Calculated properties

Compound	Case	Theory	Remark	min. E$_{seg}$, E(most stable segregation site) − E(most stable site in bulk Mo) [eV]
Ta in bcc Mo (at the Σ3 (110) twist GB)	1.19 solute atoms per nm²	PBEsol	the same calculation in r2SCAN missed its lab check; the solute's site lies off the boundary plane	0.06